[DFT-r2SCAN] RuSi (ruthenium monosilicide) (Pm-3m), under a constant hydrostatic pressure of 8 GPa, in tension along [111], other stresses relaxed, stress and strain counted from the hydrostatic state (remark: past the first instability in r2SCAN): true stress at 25% elongation = 25.4 GPa, true stress at 27.5% elongation = 25.2 GPa, true stress at 30% elongation = 25.0 GPa, true stress at 32.5% elongation = 24.6 GPa
[DFT-r2SCAN] TaAl3 (tantalum trialuminide) (I4/mmm), D022 structure, under a constant hydrostatic pressure of 4 GPa, in tension along [001], other stresses relaxed, stress and strain counted from the hydrostatic state (remark: past the first instability in r2SCAN): true stress at 17.5% elongation = 34.5 GPa, true stress at 20% elongation = 36.1 GPa, true stress at 22.5% elongation = 37.2 GPa, true stress at 25% elongation = 37.6 GPa, true stress at 27.5% elongation = 37.6 GPa, true stress at 30% elongation = 37.1 GPa
[RPBE] W (tungsten) (Im-3m), ordered alloy with bismuth at a site fraction x = 1/16 on the tungsten sublattice, neutral W15Bi cell of symmetry Pm-3m, in tension along [100], other stresses relaxed: true stress at 1% elongation = 2.74 GPa, true stress at 2.5% elongation = 6.48 GPa, true stress at 5% elongation = 11.7 GPa, true stress at 7.5% elongation = 15.6 GPa, true stress at 10% elongation = 17.9 GPa, true stress at 12.5% elongation = 18.9 GPa